InGeI3(110) surface (Cmcm, #63), thickness t = 16.5 Å / vdW-DF3-opt1 (remark: doubtful: it includes the strain energy of another functional's geometry) / surface energy γ 0.26 J/m^2
Al6P3As2Sb (Pm, #6), silicon atom occupying an aluminum lattice site (Si(Al)) (site 6 of 6), 1 out of 12 / r2SCAN / a-axis lattice constant 5.577 angstrom / b 4.040 angstrom / length of lattice vector c 11.94 angstrom / doped-site bond distance d_avg, averaged over the 4 nearest neighbours 2.393 angstrom / change in average atomic volume -0.693 %
ordered CdSe0.75Te0.25 (Pm, #6), neutral cadmium vacancy (V(Cd)) (site 2 of 4), simulation box of 32 atoms / HSE06 / calculated max. energy gap near EF 1.504 eV / calculated E_gap (HOMO-LUMO) 0.000 eV
ScZrZn2 (P4/mmm), neutral Sc vacancy, 32-atom cell, from the pure elements / PET-OMat-S (machine-learned potential) / formation energy E_f 2.14 eV
ZnZr2Y(110) surface (P4mm, #99), thickness t = 9.3 Å / r2SCAN / calculated VBM–CBM gap 0.00 eV
ScPd5Ag2 (I4/mmm), (100) surface, 6.0 Å film / r2SCAN+D3(BJ) / surface energy γ 1.96 J/m^2
NbCs2SBr5 (I4mm, #107), oxygen atom occupying a sulfur lattice site (O(S)), 1 out of 4 / CAM-B3LYP / calculated max. energy gap near EF 5.355 eV / calculated E_gap (HOMO-LUMO) 5.355 eV
Sr2Ag4BiSb3 (C222) / r2SCAN+D3(BJ)-ATM / D(E) averaged from about 0.4 eV below to about 0.4 eV above EF 0.228 states/eV per atom
MoTiSe4 (Cm, #8), 2D sheet, N = 2 layers / LDA / cleaving energy 0.32 J/m^2
Sn3Ni2IrLa3 (P31m, #157), neutral tin vacancy (V(Sn)), 27-atom supercell, elemental reference states / HSE06 (remark: doubtful: it includes the strain energy of another functional's geometry) / formation energy E_f 2.94 eV
Cu2Ag5 (C2/m, #12) / GAM / D(E) averaged from about 0.4 eV below to about 0.4 eV above EF 0.283 states/eV per atom
ordered In0.4Ga0.6P(100) surface (I-4m2, #119), thickness t = 5.9 Å / PET-OMat-S (machine-learned potential) / surface energy γ 0.69 J/m^2
PtNbS2Se2 (Pm, #6) / r2SCAN+D3(BJ) / a-axis lattice constant 5.929 angstrom / b 3.515 angstrom / length of lattice vector c 5.935 angstrom / calculated density 6.849 g/cm3 / ⟨dNN⟩ 2.457 angstrom / lattice angle β of the conventional cell 91.04 degrees
Y2SrTe4 (P2/m, #10), neutral yttrium vacancy (V(Y)) (site 2 of 2), simulation box of 28 atoms / DSH (remark: doubtful: a hybrid seldom loses a moment, so this one has probably kept a false state from its start) / calculated max. energy gap near EF 1.491 eV / calculated E_gap (HOMO-LUMO) 0.000 eV / total magnetic moment per cell 0.000 Bohr magnetons / maximum local spin moment 0.000 Bohr magnetons
Al3Ga3SbP2As3 (Cm, #8) / PET-OMAD-S (machine-learned potential) / K0 67 GPa
Cd6Te3S2Se (Cm) / Stillinger-Weber (force field) / K0 49 GPa